Task: estimate the r2SCAN+rVV10 result for a shorted capacitor of wurtzite Al0.67Sc0.33N (0001) on Al(111) and under Ru(0001) (8 cation planes thick, ordered alloy with zigzag chains of the rarer cation, fcc Al and hcp Ru strained to fit the film, abrupt single-domain model, polarized toward the top interface, planes counted from the interface that the polarization points away from) (remark: not checked against measurements; an electrode reconstructed).
Answer: average cation charge from Bader analysis in cation layer 7 2.22 e and average cation charge from Bader analysis in cation layer 8 2.12 e

Q: What does r2SCAN+rVV10 give for a parallel-plate capacitor of wurtzite-type Al0.67Sc0.33N(0001) with both Pt(111) plates grounded (8 cation planes thick, ordered alloy with zigzag chains of the rarer cation, fcc Pt strained to fit the film, abrupt single-domain model, polarized from bottom to top, with one added H atom in the layer of cation plane 6 from the bottom, one per 55 Å², neutral cell, planes counted from the interface that the polarization points away from) (remark: not checked against measurements)?
A: The average cation charge from Bader analysis in cation layer 7 is 2.22 e and the average cation charge from Bader analysis in cation layer 8 is 2.18 e.

Task: estimate the r2SCAN+rVV10 result for a shorted capacitor of tetragonal (P4mm) BaTiO3 (001) on SrO-ended SrRuO3(001) and under TiN(001) (17 cation planes thick, ending in TiO2, cubic perovskite SrRuO3 and rock-salt TiN strained to fit the film, abrupt single-domain model, polarized away from the top interface, planes counted from the interface that the polarization points away from) (remark: not checked against measurements; the top electrode is strained by up to 6.1%).
Answer: average cation charge from Bader analysis in cation layer 7 2.29 e, average cation charge from Bader analysis in cation layer 8 1.56 e, average cation charge from Bader analysis in cation layer 9 2.29 e, average cation charge from Bader analysis in cation layer 10 1.56 e, average cation charge from Bader analysis in cation layer 11 2.29 e and average cation charge from Bader analysis in cation layer 12 1.56 e

Q: What does r2SCAN+rVV10 give for a shorted thin-film capacitor of wurtzite-structured Al0.67Sc0.33N(0001) with Ti-terminated TiN(111) as top and bottom electrodes (8 cation planes thick, ordered alloy with zigzag chains of the rarer cation, rock-salt TiN strained to fit the film, abrupt single-domain model, polarized from bottom to top, with one added N atom in the layer of cation plane 2 from the bottom, one per 55 Å², neutral cell, planes counted from the interface that the polarization points away from) (remark: not checked against measurements; the electrode is strained by up to 5.6%)?
A: The average cation charge from Bader analysis in cation layer 7 is 2.22 e and the average cation charge from Bader analysis in cation layer 8 is 1.76 e.